Simulation summary

| formula | symmetry | functional | remark | enthalpy of formation [eV per atom] |
|---|---|---|---|---|
| NiAu2 | I4/mmm, tetragonal | DFT-LDA | doubtful: it includes the strain energy of another functional's geometry | 0.05 |
| VCr3Ru4 | Im-3m | DFT-LDA | doubtful: it includes the strain energy of another functional's geometry | 0.17 |
| HfNAt | Pmmn, orthorhombic | r²SCAN+rVV10 | doubtful: it includes the strain energy of another functional's geometry | -1.73 |
| Ag2MnCr2S6 | C2/m, monoclinic | WC | doubtful: it includes the strain energy of another functional's geometry | -0.56 |